Computed values

- In-Zn-O in the amorphous phase (In:Zn at. ratio 1:3), O atom (neighbours Zn at 1.91 Å (which has 4 O), Zn at 2.02 Å (5 O), In at 2.07 Å (3 O); 3.0 Å from the defect) at an O vacancy holding one H (charge -1; as H on metal; the missing O was bonded to 3 In and 1 Zn; nearest metals Zn at 1.8 Å, In at 1.9 Å, Zn at 2.0 Å, In at 2.8 Å and In at 3.7 Å): LAK ΔSCF on r2SCAN geometries (remark: not checked against measurements; a learned potential made the glass; it may ionize in a larger cell; metals trap two of the electrons, and in HSE06 such forms are almost never as stable as charge +1; includes a lasting rearrangement of the glass; without the cell's charged background, about 0.2 eV higher per unit of positive charge) ΔE<sub>B</sub>(O 1s) with respect to the pristine-film O average -1.73 eV
- amorphous ZrO<sub>2</sub> on an amorphous Al<sub>2</sub>O<sub>3</sub> substrate, O atom (bonded to 3 Zr at 2.03 to 2.35 Å; 3.6 Å from the defect's centre; 1.7 Å into the amorphous ZrO2 from the interface) at interstitial H (charge -1; 4.0 Å into the amorphous ZrO2 from the interface) in a stack: PBEsol ΔSCF on HSE06 geometries (remark: atoms' shifts narrowly missed their lab check; one small model of the interface; includes a wider rearrangement of the stack) O 1s core-electron binding energy shift (ΔCEBE), zeroed at the interior average of the amorphous ZrO<sub>2</sub> film without the defect -0.65 eV, initial-state contribution to the O 1s core-level shift relative to the mean line position inside defect-free amorphous ZrO<sub>2</sub> -0.62 eV, final-state term in ΔE<sub>B</sub>(O 1s), taking the interior mean of the defect-free amorphous ZrO<sub>2</sub> as zero -0.03 eV
- amorphous Al<sub>2</sub>O<sub>3</sub> on an amorphous SiO<sub>2</sub> substrate, O atom (bonded to 2 Si at 1.61 to 1.62 Å with an angle of 150°; 2.3 Å from the defect's centre; 6.5 Å into the amorphous SiO2 from the other interface) at an O vacancy (charge +1; spin moment 1 μB; 5.9 Å into the amorphous SiO2 from the interface) in a stack: r2SCAN ΔSCF on HSE06 geometries (remark: atoms' shifts narrowly missed their lab check; one small model of the interface; the mean of any spin-split line; includes this model's interface dipole) O 1s core-electron binding energy shift (ΔCEBE), zeroed at the interior average of the amorphous Al<sub>2</sub>O<sub>3</sub> film without the defect 1.41 eV
- amorphous Hf<sub>0.5</sub>Zr<sub>0.5</sub>O<sub>2</sub> on an amorphous SiO<sub>2</sub> substrate, O atom (bonded to 2 Hf at 1.91 to 1.98 Å with an angle of 119°; 2.3 Å from the defect's centre; 0.2 Å into the amorphous SiO2 from the interface) at interstitial H (charge -1; 2.5 Å into the amorphous SiO2 from the interface) in a stack: PBEsol ΔSCF on HSE06 geometries (remark: atoms' shifts narrowly missed their lab check; one small model of the interface) change in the same atom's O 1s binding energy on introducing the defect -1.83 eV, initial-state contribution to the O 1s core-level shift relative to the same atom without the defect -1.29 eV, O 1s chemical shift due to final-state effects, relative to the same atom in the defect-free system -0.54 eV
- HfO2/SiO2 on Si0.5Ge0.5(001) strained to Si, O atom (bonded to 2 Si at 1.65 to 1.66 Å with an angle of 139°; 2.6 Å from the defect's centre; 2.9 Å into the amorphous SiO2 from the Si0.5Ge0.5/SiO2 interface at the channel's upper face) at an O vacancy (charge 0; 2.3 Å into the amorphous SiO2 from the Si0.5Ge0.5/SiO2 interface at the channel's upper face) in a stack: HSE06 ΔSCF (remark: atoms' shifts narrowly missed their lab check; one small model of the interface; the alloy is an ordered stand-in) O 1s core-level shift (CLS) referenced to the mean binding energy within the a-SiO<sub>2</sub> on the channel's upper side in the absence of the defect -0.40 eV
- amorphous In-Ga-Zn-O (In:Ga:Zn = 3:2:1), O atom (neighbours Zn at 2.00 Å (which has 4 O), In at 2.08 Å (5 O), In at 2.23 Å (6 O), In at 2.27 Å (6 O)), pristine structure from quench run 7: r2SCAN ΔSCF (remark: not checked against measurements; a learned potential made the glass) ΔE<sub>B</sub>(O 1s) with respect to the pristine-film O average 0.17 eV
- amorphous In-Ga-Zn-O (In:Ga:Zn = 1:1:2), O atom (neighbours Ga at 1.84 Å (which has 4 O), Ga at 1.88 Å (4 O), Zn at 1.95 Å (4 O)), pristine structure from quench run 7: r2SCAN ΔSCF (remark: not checked against measurements; a learned potential made the glass) ΔE<sub>B</sub>(O 1s) with respect to the pristine-film O average 0.45 eV
- amorphous In-Ga-Zn-O (In:Ga:Zn = 2:1:2), O atom (neighbours Ga at 1.87 Å (which has 4 O), Zn at 2.01 Å (5 O), In at 2.16 Å (5 O); 2.61 Å from the defect) at interstitial H (charge -1; as H on metal; nearest metals Zn at 1.6 Å, Ga at 1.8 Å, In at 2.8 Å, In at 3.1 Å and In at 3.3 Å): r2SCAN ΔSCF (remark: not checked against measurements; a learned potential made the glass; usually not the lowest form at this charge; without the cell's charged background, about 0.2 eV higher per unit of positive charge) ΔE<sub>B</sub>(O 1s) with respect to the pristine-film O average -0.82 eV
- bare Pt(111) slab, O atom (bonded to H, and to 2 Pt of the surface) of intact adsorbed OH, coverage = 0.94/nm2: RPBE ΔSCF on r2SCAN+rVV10 geometries (remark: not checked against measurements) E<sub>B</sub>(O 1s) + Φ(adsorbate-free surface) − E<sub>B</sub>(O 1s of O bonded to 2 H in gas-phase H<sub>2</sub>O) -3.87 eV
- clean NiAl(110), O atom (bonded to W, and to Al of the surface) of intact adsorbed WOCl4, coverage = 1.08/nm2: r2SCAN ΔSCF on r2SCAN+rVV10 geometries (remark: not checked against measurements; partly dissociated, with a bond stretched by over 18%) BE(O 1s) + Φ(adsorbate-free surface) − BE(O 1s, O bonded to W in WOCl<sub>4</sub> gas) -3.53 eV, O 1s BE shift, initial-state part (adsorbate-free surface WF added, reference: O bonded to W in gas-phase WOCl<sub>4</sub>) -0.82 eV, electronic relaxation part of the work-function-corrected oxygen 1s XPS shift vs. O attached to W in WOCl<sub>4</sub> vapour (Φ of the adsorbate-free surface added) -2.71 eV
- SiO2 on Si(001) (model 2), O atom (bonded to 2 Si at 1.62 to 1.64 Å with an angle of 133°; 2.6 Å from the defect's centre; 1.5 Å into the amorphous SiO2 from the interface) at interstitial H (charge 0; spin moment 1 μB; 0.1 Å into the Si from the interface) in a stack: r2SCAN ΔSCF on HSE06 geometries (remark: atoms' shifts narrowly missed their lab check; one small model of the interface; the mean of any spin-split line) O 1s core-electron binding energy shift (ΔCEBE), zeroed at the interior average of the amorphous SiO<sub>2</sub> film without the defect -0.57 eV
- amorphous In-Ga-Zn-O (In:Ga:Zn = 1:2:1), O atom (neighbours Ga at 1.81 Å (which has 4 O), Zn at 2.08 Å (5 O), In at 2.14 Å (5 O); 2.91 Å from the defect) at interstitial H (charge -1; as H on metal; nearest metals Ga at 1.6 Å, Zn at 2.6 Å, Ga at 2.8 Å, Zn at 2.9 Å and In at 3.0 Å): r2SCAN ΔSCF (remark: not checked against measurements; a learned potential made the glass; usually not the lowest form at this charge; includes a lasting rearrangement of the glass; without the cell's charged background, about 0.2 eV higher per unit of positive charge) ΔE<sub>B</sub>(O 1s) with respect to the pristine-film O average -0.23 eV